First-principles data

With PET-OMat-S+D3(BJ) (machine-learned potential), we obtain for Ba4Li3AgHf2S10 in P1 a B0 of 45 GPa. Calculations on Ta2Ti3WMo10 in Pmmm with EAM (force field) yield a B0 of 226 GPa. Calculations on MgP2 in Pna21, orthorhombic with DFT (PBEsol) yield a B0 of 56 GPa. With SevenNet-l3i5 (machine-learned potential), we obtain for K2SrSnBr6 in R3, rhombohedral a B0 of 17 GPa. Calculations on Cu2MoBr6 in R-3 with rVV10 yield a B0 of 23 GPa. Calculations on V11Ir in Immm, orthorhombic with SevenNet-0 (machine-learned potential) yield a B0 of 211 GPa. With SevenNet-l3i5 (machine-learned potential), we obtain for KTlCl2 in R3m, rhombohedral a B0 of 17 GPa. With DFT (PBEsol), we obtain for Y3Fe4B4C3 in I4/mmm, tetragonal a B0 of 178 GPa. Calculations on Ta2Mo3S10 in Cm, monoclinic with rVV10 yield a B0 of 56 GPa. With EAM (force field), we obtain for Ti6WAl5 in Cmmm, orthorhombic (remark: doubtful: it relaxed to a cell whose proportions differ from the given one's by over 8%) a B0 of 66 GPa. With PET-OMat-S (machine-learned potential), we obtain for Na3SbCo2O6 in C2/m (remark: doubtful: the cell is unstable against strain in DFT) a B0 of 98 GPa. With SevenNet-l3i5 (machine-learned potential), we obtain for NbVC in Pnma, orthorhombic a B0 of 192 GPa.